First-principles data

Crystal & System & Method & Remark & Incident He ion energy E$_{i}$ at which T$_{max}$ reaches the recoil threshold [eV] & Incident Ne ion energy E$_{i}$ at which T$_{max}$ reaches the recoil threshold [eV] & Incident Ar ion energy E$_{i}$ at which T$_{max}$ reaches the recoil threshold [eV] & Incident Kr ion energy E$_{i}$ at which T$_{max}$ reaches the recoil threshold [eV] & Incident Xe ion energy E$_{i}$ at which T$_{max}$ reaches the recoil threshold [eV] & Minimum incident electron energy to transfer the threshold recoil energy [keV] \\
\hline
HCl-modified H-Si(111) (originally one H on each top Si, 5.2 HCl/nm² added) & recoil ejection of Cl from the surface, kick along the outward normal to the Cl atom, which has 1 Cl-Si bond to the surface and is outermost, 1.15 nm² cell at 0 K & r2SCAN molecular dynamics & this method missed its lab check on differences between elements' cohesive energies; from the kinematics of one elastic head-on hit from behind, so not a sputtering threshold & 16.3 & 6.42 & 5.96 & 7.11 & 8.87 & 88.3 \\